At the r2SCAN level, Na2CdGeSe2Te2 in No. 42 shows a calculated min. direct gap of 0.603 eV.

At the LDA (VWN) level, KF in Fm-3m shows a calculated min. direct gap of 5.933 eV. Experimentally, it has a band gap of 11.0 eV.